At the HSE06-D3(BJ) on r²SCAN+rVV10 geometries level, single-layer WSe2 stacked on polar single-layer In2S3 with the α-In2Se3 structure (2×2 on √3×√3 cells, rotated by 30°, the polar layer strained to fit, as the polar layer's dipole switches from away from WSe2 to toward it) (remark: not checked against measurements) shows a ΔE of 1.16 meV/Å².